Computed values

At the r2SCAN+rVV10 level, ordered Ba₂Si₀.₇₅Ge₀.₂₅O₄ (space group Pm) shows a formation energy referenced to the Pnma phases of Ba₂SiO₄ and Ba₂GeO₄ of 1.881 meV atom⁻¹.